crystal	symmetry	method	electron effective mass [m_e]
Gd₅As₂O₁₀I	C2/m	r2SCAN meta-GGA	2.50
Ba₃CdTi₂O₈	P3̄m1	r2SCAN meta-GGA	0.69
ScRhCl6	C2	r2SCAN+rVV10	3.90
C₉H₁₃N₃O₃	P1̄	r2SCAN+rVV10	6.10
SrMg₂Sb₂	P3̄m1	r2SCAN+rVV10	0.33
CsNpSe2F	P21/m	r2SCAN+rVV10	15.00
KErMgCl6	P-31c	r2SCAN+rVV10	2.70
Tl2Cu2USe4	C2/m	r2SCAN+rVV10	2.80
KYHP₃O₁₀	P1̄	r2SCAN meta-GGA	0.55
MgMn₄O₈	R3̄m	r2SCAN+U	1.50
KEuMnH₆	F4̄3m	r2SCAN meta-GGA	1.20
MnSO₄	C2/c	r2SCAN+U	0.77
Ag₂PbSiF₈	P2/m	r2SCAN meta-GGA	0.87
TlBiMgBr₆	P3̄1c	r2SCAN+rVV10	0.91
Ti₆CBr₁₂	P1̄	r2SCAN+U+rVV10	35.00
BaCuAsSe3	P21/m	r2SCAN+rVV10	0.30